DFT-HSE06 gives Hg2TeS (P-4m2) (remark: doubtful: it includes the strain energy of another functional's geometry) an energy of mixing from HgTe and HgS in the F-43m structure of 33.87 meV/atom.